Computed values

When Ge on In's site with added H near the interface of amorphous HfO2 on amorphous In2O3 (3.1 Å into the amorphous In2O3 from interface 1) is calculated with HSE06 (remark: one site in one model; the glass itself may hold the carrier; this method missed its lab check), the +4/+2 CTL referenced to the VBM of amorphous In2O3 is 1.44 eV.